At the GGA-PBEsol level, Ba3AsBr3 (space group Pm-3m) shows a bulk modulus of 29 GPa.